First-principles data

Calculations on zincblende zinc sulfide (-1% (001) biaxial strain) with GW (G0W0@LDA) yield a computed band gap of 3.39 eV. When unstrained ZnS (sphalerite, F-43m) is measured, the band gap is 3.54 eV (298 K). Calculations on Ge$_3$C (No. 115) with r²SCAN+D3(BJ) yield a computed band gap of 0.00 eV. With SCAN, we obtain for Sr$_2$TiSnO$_6$ (No. 87) a computed band gap of 3.29 eV. Calculations on BaCuF$_4$ (No. 36) ((001)-plane biaxial strain: +3%, cell clamped out of plane) with PBE yield a computed band gap of 0.00 eV.